formula; space group; case; theory; remark; result
anatase TiO₂; I4₁/amd; H–Nb complex (Hᵢ–Nb_Ti); HSE06; -; binding energy (positive if they attract) (Nb_Ti(+1) + H_i(+1) → Nb_Ti–H_i(+2)) -0.15 eV
C₁₀H₁₂CdN₄O₄; P-1; -; r²SCAN+rVV10; -; "layer spacing in the crystal 6.06 Å; shortest contact between layers 2.50 Å"
BaZr(BO3)2; R-3; K on Ba's site; r²SCAN with HSE06 band edges; further charges may be stable; "transition level above valence band (0/-1) 1.18 eV; transition level below conduction band (0/-1) 4.88 eV"
RuPS; P2₁/c; Br atom occupying a S lattice site (Br_S); r²SCAN with HSE06 band edges; -; emission width at 300 K (hole capture at charge 0) 0.26 eV
A15 Mo₃Ge; -; indium dissolved at low concentration; r2SCAN; "it replaces Ge; with a chemical potential of -0.62 eV for the replaced atom"; heat of solution from its element 0.61 eV
HfSiO₄; I4₁/amd; N–N complex (N_O–N_O); HSE06; the host may rearrange around N_O–N_O(+3); binding energy (positive if they attract) (N_O(+1) + N_O(+2) → N_O–N_O(+3)) 3.66 eV
SrRu₂O₆; P6₃/mcm; (0001) facet, a half layer of Sr termination above 3 O, from the bulk band edges; r2SCAN; -; ionization energy 3.68 eV
HfTi₂C₂; R-3m; (10-11) facet, a half layer of Hf termination above Ti; r2SCAN; -; surface energy 3.21 J/m2
chalcopyrite CdSiAs2; I-42d; Co on Cd's site; r²SCAN with HSE06 band edges; -; emission width at 300 K (hole capture at charge -1) 0.23 eV
Sc₄C; P-3m1; (10-11) facet, Sc termination above Sc and C; r2SCAN; -; tensile surface stress averaged over directions 1.5 N/m
o-HfO₂; Pca2₁; vacancy–Ti complex (V_O–Ti_Hf); PBE0; -; "metastable transition level above valence band (+1/0) 4.61 eV; metastable transition level above valence band (0/-1) 4.60 eV; metastable transition level above valence band (-2/-3) 6.02 eV; metastable transition level above valence band (-3/-4) 5.99 eV"
dolomite CaMg(CO₃)₂; R-3; Mg-site vacancy (V_Mg); r²SCAN with HSE06 band edges; further charges may be stable; "unpaired electrons (charge -1) 1; unpaired electrons (charge -2) 0.00"
CaNiCoF₆; P4₂nm; (001) facet, 2 F termination above Co, from the bulk band edges; HSE06; -; ionization energy 6.88 eV
TaRu₃; P-6m2; (0001) facet, Ta termination above Ru and, on the other side, Ru termination above Ru and Ru; r2SCAN; -; "mean surface energy 2.90 J/m²; mean tensile surface stress averaged over directions 3.1 N/m"
marcasite FeS₂; -; N atom occupying a S lattice site (N_S), at the allowed chemical potentials that minimize its formation energy; r²SCAN with HSE06 band edges; -; "formation energy with Fermi level at valence band top (charge +1) 2.52 eV; formation energy with Fermi level at valence band top (charge 0) 3.17 eV; formation energy with Fermi level at valence band top (charge -1) 4.22 eV"
Tl₄SrMn₃F₁₂; Im-3m; (310) facet, F (out of 3 F) termination above F and, on the other side, 2 F (out of 3 F) termination above Tl₂Mn₂F₂; r²SCAN+U; -; "mean surface energy 0.41 J/m²; mean tensile surface stress averaged over directions 0.2 N/m"